PdInCl7 (space group C2/m), (001) surface; r²SCAN+rVV10; surface energy 0.1 J/m²